gas-phase reaction Ge(NHMe)4 → GeH(NHMe)3 + HN=CH2
functional: transition-state theory on r²SCAN-D4//PBE0-D3(BJ)
remark: not checked against measurements
log10 of the high-pressure-limit unimolecular rate constant k∞ in s⁻¹ at 200 °C: -19.0
log10 of the high-pressure-limit unimolecular rate constant k∞ in s⁻¹ at 300 °C: -13.4
log10 of the high-pressure-limit unimolecular rate constant k∞ in s⁻¹ at 400 °C: -9.4

gas-phase reaction Ti(MeCp)(OMe)3 → Ti(MeCp)(OMe)2 + OMe
functional: a collision-limit estimate on CCSD(T)//PBE0-D3(BJ)
remark: not checked against measurements
log10 of an upper bound on the high-pressure rate constant in s⁻¹ at 200 °C: -21.0
log10 of an upper bound on the high-pressure rate constant in s⁻¹ at 300 °C: -13.9
log10 of an upper bound on the high-pressure rate constant in s⁻¹ at 400 °C: -8.9

monoclinic hafnia (#14), C_O–F_O center, charge +2, spin 1/2, on the O site with 3 Hf at a mean 2.08 Å and the O site with 3 Hf at a mean 2.08 Å, about C1 symmetry, nucleus: O with 1 C at 1.45 Å and 3 Hf at 2.20 to 2.21 Å, 1.45 Å from the atom with the most spin
functional: HSE06
integrated p spin density inside the atomic PAW sphere: 0.047 electrons

H-covered Si(001)-2×1 with unrebonded SB steps, reaction SiH4(g) + H* → SiH3* + H2(g) (exchange with a surface group; the molecule's Si atom gives one of its own H atoms to the leaving group, and takes the surface's) at a surface Si atom at a step's edge, 4.73 nm² cell
functional: transition-state theory on ωB97M-V//r²SCAN+rVV10
remark: not checked against measurements; a lower path may exist
log10 r (r in s⁻¹ per free site), from the gas phase at 1 Torr and 400 °C: -11.3
log10 r (r in s⁻¹ per free site), from the gas phase at 1 Torr and 600 °C: -7.3
log10 r (r in s⁻¹ per free site), from the gas phase at 1 Torr and 800 °C: -4.8
log10 r (r in s⁻¹ per free site), from the gas phase at 1 Torr and 1000 °C: -3.0
log10 of the rate coefficient in s⁻¹ for crossing the barrier out of the adsorbed state at 400 °C: -4.4

arsenic selenide (As2Se3) (#12), Si_As, at the 4i position with 6 Se nearest neighbours at 2.68 Å on average
functional: r²SCAN+rVV10 with HSE06 band edges
remark: this method missed its lab check
most positive stable charge: 1 e
lowest stable charge state q: 0.00 e

amorphous InGaZnO4 with 6.9 OH per nm², reaction O-AlMe2* + H2O → O-AlMe(OH)* + CH4 (co-reactant's ligand exchange; following O-H* + AlMe3 → O-AlMe2* + CH4; the grafted Al is bonded to one O and one OH of the surface), 1.16 nm² cell
functional: RPBE//r²SCAN+rVV10
remark: not checked against measurements; one patch of a glass that a learned potential made
precursor-state adsorption energy before reaction (negative = bound): -0.27 eV
reaction energy from separated reactants to separated products, best site found: -1.62 eV

gaseous Zn(OAc), name: (acetato)zinc
functional: ωB97M-V//ωB97X-D3(BJ)
Zn 4s character of the added electron's orbital after structural rearrangement of the anion: 72 %
O 2p character of the added electron's orbital after structural rearrangement of the anion: 17 %
part of the additional electron's orbital in the structurally rearranged anion not attributable to the isolated atoms' occupied shells: 7 %
rms radius of the added electron's orbital after rearrangement of the anion: 2.1 angstrom

SiF4* → SiF3* + F* on Co/Si-terminated CoSi(100)
functional: RPBE//rev-vdW-DF2
remark: DFT didn't follow the whole path; the reactant is unbound in this method, so this means little
energy barrier for the surface reaction from the adsorbed initial state: 1.16 eV